compound, system, functional, remark, change in specific resistance relative to the clean grain boundary [fΩ m²], areal resistance [fΩ m²], 1 − T̄ (T̄ = mean electron transmission probability) [%], Landauer conductance divided by cross-sectional area [×10¹⁵ S/m²]
Ta at the Σ = 9 (114)[11̄0] symmetric tilt grain boundary in bcc Mo, "substitutional (Mo replaced), solute loading 2.37 atoms per nm²", PBEsol + Landauer transport, the same calculation in r2SCAN missed its lab check on pure metals' clean boundaries; may not be converged, -0.041, 0.798, 50.3, 0.6300